## Ta (tantalum metal) [Im3̄m], substitutional Ir (Ta site) at the 1/2⟨111⟩ dislocation of edge character, Burgers vector 1/2⟨111⟩, line along ⟨112⟩, glide plane (110), one defect per 8.0 Å of line
PBEsol results
bulk value of the shortest Ir bond length: 2.80 Å
net charge on the iridium atom from Löwdin population analysis, in the bulk: 0.33 e